| crystal | space group | method | result |
|---|---|---|---|
| Mn3N4 | Pnma | r²SCAN | largest spin moment within a sphere 2.59 μB; mean spin splitting in the top 1 eV of filled states 0.019 eV; mean spin splitting in the bottom 1 eV of empty states 0.044 eV; largest spin polarisation of a current 19 %; best other order less best altermagnet 8.6 meV per magnetic atom |
| Sr3LaCo4O12 | Pm | r²SCAN+U | largest spin moment within a sphere 0.98 μB |
| MnTa2Te6 | C2/m | r²SCAN+rVV10 | largest spin moment within a sphere 3.51 μB |
| Bi2ZnFeO6 | P4mm | r²SCAN+U | largest spin moment within a sphere 3.37 μB |
| VP4O12 | C2/c | r²SCAN+U | largest spin moment within a sphere 0.82 μB |
| Sc3NbMn8 | P1 | r²SCAN | largest spin moment within a sphere 3.47 μB |
| TiV4Si3 | I4/mcm | r²SCAN | largest spin moment within a sphere 0.81 μB; mean spin splitting in the top 1 eV of filled states 0.020 eV; mean spin splitting in the bottom 1 eV of empty states 0.029 eV; largest spin polarisation of a current 0.0 % |
| ZnFeF4 | Cmmm | r²SCAN+U | largest spin moment within a sphere 3.47 μB |
| CaV2(PO4)3 | C2 | r²SCAN+U | largest spin moment within a sphere 1.51 μB; best other order less best altermagnet -1.9 meV per magnetic atom |
| Rb4CdPu3O12 | Im-3m | r²SCAN+U | largest spin moment within a sphere 2.00 μB |
| BaSrMn2O5 | P4/mmm | r²SCAN+U | largest spin moment within a sphere 3.18 μB |
| K3AgNi2F9 | C2/m | r²SCAN+U | largest spin moment within a sphere 1.68 μB |